Crystal	Space group	Case	Method	Remark	Result
hexagonal BN	-	Vac$_\text{N}$ defect	DD-RSH-CAM	-	zero phonon line (hole capture at charge 0) 4.07 eV; relaxation energy (hole capture at charge 0) 1.03 eV; mean phonon energy (hole capture at charge 0) 98 meV; lower bound on the Huang Rhys factor (hole capture at charge 0) 10.5; classical barrier to nonradiative capture (hole capture at charge 0) 2.25 eV; emission peak if radiative (hole capture at charge 0) 3.04 eV
AsIn$_3$Se$_6$	P$\bar{1}$	electron trapped by its own lattice distortion	r²SCAN+rVV10	no self-trapped carrier was found	trapping energy 0.00 eV
(110) Ca3AsBr3 surface	Pm-3m, cubic	outermost layer a half layer of Ca2Br2, subsurface CaAsBr	r²SCAN+rVV10	-	outer atoms move out from slab middle (Ca) -0.30 Å; outer atoms move out from slab middle (Br) 0.28 Å
chalcopyrite CuFeS$_2$(101)	-	terminated by half a layer of S over Fe, S and Cu	r2SCAN meta-GGA	-	surface energy 0.9 J/m2
cubic Y2O3	Ia-3	Hf on Y's site next to interstitial O	HSE06 hybrid DFT	-	metastable transition level above valence band (+1/0) 2.31 eV; metastable transition level below conduction band (+1/0) 3.35 eV; metastable transition level above valence band (0/-1) 1.38 eV; metastable transition level below conduction band (0/-1) 4.28 eV
BiB2O4F	P32	B vacancy, site 3a at 0.02 0.4 0.45, in the growth that favours it most	r²SCAN with HSE06 band edges	further charges may be stable	formation energy with Fermi level at valence band top (charge +3) 1.57 eV; formation energy with Fermi level at valence band top (charge +2) 1.60 eV; formation energy with Fermi level at valence band top (charge +1) 2.85 eV; formation energy with Fermi level at valence band top (charge 0) 4.89 eV; formation energy with Fermi level at valence band top (charge -1) 6.77 eV; formation energy with Fermi level at valence band top (charge -2) 8.85 eV
Mg$_2$VN$_3$ (magnesium vanadium nitride)	Cmc2$_1$	Li$_\text{Mg}$ defect	r²SCAN with HSE06 band edges	further charges may be stable	transition level above valence band (0/-1) 0.45 eV; transition level below conduction band (0/-1) 2.61 eV
MgCd$_3$Te$_4$ (magnesium cadmium telluride)	P$\bar{4}$3m	Cd$_\text{Te}$ defect	HSE06 hybrid DFT	further charges may be stable	transition level above valence band (+2/0) 1.19 eV; transition level below conduction band (+2/0) 0.81 eV
SrHfO$_3$ (strontium hafnium oxide)	Pnma	(010) face, terminated by O over Hf, from the bulk band edges	r2SCAN meta-GGA	-	electron affinity 1.3 eV
Ge$_3$O$_{12}$Sb$_4$	I$\bar{4}$3d	-	r2SCAN meta-GGA	-	volume 15 Å³/atom
ZnBe$_2$Se$_3$ (zinc beryllium selenide)	Cc	(101) face, terminated by Se over ZnBe$_2$Se, from the bulk band edges	HSE06 hybrid DFT	-	electron affinity 2.8 eV
Ag2PbInBr8	P2/m	-	r²SCAN+rVV10	-	volume 30 Å³/atom
TiCrC$_2$ (titanium chromium carbide)	P6$_3$/mmc	-	r2SCAN meta-GGA	-	nearest neighbours (Cr–C) 2.05 Å; nearest neighbours (Ti–C) 2.13 Å
Ge$_5$Si$_{11}$	P1	Ga$_\text{Ge}$ defect, site 1a at 0.49 0.43 0.69, in the growth that favours it most	r²SCAN with HSE06 band edges	-	formation energy with Fermi level at valence band top (charge 0) 0.67 eV; formation energy with Fermi level at valence band top (charge -1) 0.70 eV
Y$_3$RhIn$_5$ intermetallic	P$\bar{6}$2m	neutral Vac$_\text{In}$ defect, site 2d at 1/3 2/3 0.5, In-rich	r2SCAN meta-GGA	-	unrelaxed formation energy 1.88 eV; change of net moment 0.0 μB
rhombohedral Ca$_3$O$_5$Si	R3m	Vac$_\text{O}$ defect, site 3a at 0 0 0.94	r²SCAN with HSE06 band edges	further charges may be stable; The perfect crystal gains by a distortion that a defect or a carrier set off in another calculation, so it is probably unstable at 0 K, and these numbers are for the undistorted form	unpaired electrons (charge +2) 0.00; unpaired electrons (charge +1) 1; unpaired electrons (charge 0) 0.00
Cu$_3$Ga$_3$Se$_2$Te$_4$	C2	Vac$_\text{Ga}$ defect, site 4c at 0.21 0.99 0.47, in the growth that favours it most	r²SCAN+rVV10 with HSE06 band edges	further charges may be stable	formation energy with Fermi level in mid gap 1.07 eV
monoclinic O$_2$Zr	P2$_1$/c	Ta$_\text{Zr}$-Mg$_\text{Zr}$ pair	HSE06 hybrid DFT	the host may rearrange around Mg_Zr–Ta_Zr(+2); shallow levels aren't counted	highest stable charge 2 e
MnInF$_3$ (manganese indium fluoride)	P$\bar{1}$	(001) face, terminated by In over F	r²SCAN+U+rVV10	-	moment within spheres of topmost atoms (Mn) 4.14 μB
BaCrO$_8$P$_2$(100)	C2/m	terminated by O over O	r2SCAN meta-GGA	-	surface energy 0.8 J/m2
YAl$_7$N$_8$ (yttrium aluminum nitride)	Cm	Vac$_\text{Al}$ defect, site 4b at 0.35 0.25 0.18	r²SCAN with HSE06 band edges	further charges may be stable	transition level above valence band (-2/-3) 2.44 eV; transition level below conduction band (-2/-3) 2.09 eV
Sc2GeTe4	C2/m	Zr on Sc's site	r²SCAN+rVV10 with HSE06 band edges	-	unpaired electrons (charge +1) 0.00; unpaired electrons (charge 0) 1
Ru2AlSn	Fm-3m	(110) surface, ending in Ru2AlSn over Ru2AlSn	r2SCAN meta-GGA	-	outer atoms move out from slab middle (Al) -0.10 Å; outer atoms move out from slab middle (Sn) 0.18 Å; outer atoms move out from slab middle (Ru) -0.07 Å
SrLa$_2$RhO$_6$ (strontium lanthanum rhodium oxide)	P2$_1$/c	(10$\bar{1}$) face, terminated by O over O, O and La	r2SCAN meta-GGA	-	empty surface states below conduction bottom 0.15 eV; tensile surface stress averaged over directions 0.8 N/m